First-principles data

Q: What does one-shot HSE06 on r2SCAN+rVV10 orbitals and geometries give for a free-standing (-101) slab of monoclinic (P21/c) HfO2 with 8 cation layers (with 3 NH3 taken up on each face per 35 Å² cell) (remark: not checked against measurements; the lowest empty level may be a vacuum state; some molecules are loosely bound and turn easily; sensitive to the arrangement of H; the k-mesh can miss a band edge)?
A: The electron affinity χ on the side with the higher vacuum level is 1.14 eV, the electron affinity of the surface with the lower vacuum level is 0.62 eV and the calculated band gap E_g (counting any surface states) is 4.30 eV.

Q: What does r2SCAN+rVV10 give for a free-standing (001) slab of tetragonal (P42/nmc) Hf0.5Zr0.5O2 with 2 cation layers (indexed on a 3.6 × 3.6 × 5.2 Å cell, Hf and Zr in alternate planes, in-plane lattice relaxed, with areas as cut, bare, held to its symmetry) (remark: not checked against measurements; keeps its phase only while its symmetry is held; the k-mesh can miss a band edge)?
A: The average bulk-based EA of the two surfaces is 3.19 eV.

Task: estimate the r2SCAN+rVV10 result for a free-standing (-111) slab of monoclinic (P21/c) ZrO2 with 5 cation layers (at +3% biaxial strain, bare) (remark: not checked against measurements; the k-mesh can miss a band edge).
Answer: average bulk-based EA of the two surfaces 2.74 eV